crystal, symmetry, functional, result
monoclinic Sn2Si7Ge, Cm, r2SCAN meta-GGA, mean distance from Si to its 4 nearest neighbours 2.439 Å; mean distance from Ge to its 4 nearest neighbours 2.426 Å
orthorhombic Sr4SiGeO8, F222, r2SCAN meta-GGA, mean distance from Si to its 4 nearest neighbours 1.650 Å